First-principles data

Calculations on the reaction Si(SiH3)4(g) → Si(SiH3)3* + SiH3* (dissociative adsorption) at two bonded surface atoms (bare Ge and bare Ge) on otherwise H-covered Ge(110) (1.36 nm² cell) with HSE06-D3(BJ)//r2SCAN+rVV10 with a ωB97M-V cluster correction (remark: not checked against measurements) yield an adsorption energy before reaction (negative if bound) of -0.75 eV and a reaction energy (from the separated reactants to the product) of -2.14 eV.
With r2SCAN+rVV10, we obtain for the ligand transfer F* + CF3COOH → CF3COO* + HF, which hands CF3COO to a top Si atom (originally bonded to 3 O and 1 F) on α-cristobalite SiO2(101) with 4.9 F per nm² (1.63 nm² cell) (remark: not checked against measurements) an adsorption energy before reaction (negative if bound) of -0.53 eV, a reaction energy (from the separated reactants to the separated products) of 0.56 eV, a reaction energy (from the separated reactants to the adsorbed products, before desorption) of 0.60 eV and a desorption energy of the gaseous product of -0.04 eV.
Calculations on the etch step H2O2(g) → H2O (near the surface, with no covalent bond to it) + O (on the site's own Si and its neighbour Si), with the surface's Si-Si (the named bond) parted (the first reaction of H2O2 near the Si-Si chain bond of (*Si)(*SiH)2Si(OH)) on H-terminated Si(110) (one H per surface Si atom) (1.25 nm² supercell) with r2SCAN+rVV10 (remark: not checked against measurements) yield an adsorption energy before reaction (negative if bound) of -0.42 eV and a reaction energy (from the separated reactants to the product) of -5.14 eV.
Calculations on the etch step (*N)3Si(OH) + H2O(g) → (*N)2Si(OH)2 + *NH (H2O breaking the Si-N back bond) on non-crystalline Si3N4 with surface concentrations [NH2] = 4.3 nm⁻² and [NH] = 4.3 nm⁻² (fourfold-coordinated Si, initially 1.65 Å from O and 1.73/1.78/1.79 Å from its N neighbors, 1.79 Å bond dissociates, 1.16 nm² simulation cell) with RPBE//r2SCAN+rVV10 (remark: not checked against measurements; one patch of a glass that a learned potential made; one site of one small amorphous model; the surface is metastable, as it has a lower form) yield an adsorption energy before reaction (negative if bound) of -0.32 eV.